DFT results

Compound & Case & Method & Remark & Quadrupole coupling C_Q of ²H [MHz] & Field-gradient asymmetry η \\
\hline
a-InGaZnO$_{4}$ cooled at a rate of 270 × 10¹² K/s & H atom (neighbours In at 1.75 Å (which has 5 O), Zn at 1.99 Å (4 O); nearest O at 2.52 and 2.55 Å) at interstitial H (charge -1; as H on metal; nearest metals In at 1.8 Å, Zn at 2.0 Å, Zn at 2.5 Å, Ga at 3.2 Å and Zn at 3.2 Å) & LAK on r2SCAN geometries & such values missed their lab check, which had only other elements; a learned potential made the glass; usually not the lowest form at this charge; includes a lasting rearrangement of the glass & 0.069 & 0.08 \\